Calculated properties

Calculations on Ti at the hcp Ru (21-31) twin grain boundary (substituting for Ru 0.9 Å from the boundary plane, one solute atom per 0.93 nm²) with r²SCAN (remark: this method missed its lab check) yield a solute segregation energy, referenced to a substitutional site in bulk Ru (negative values favour segregation) of -0.33 eV.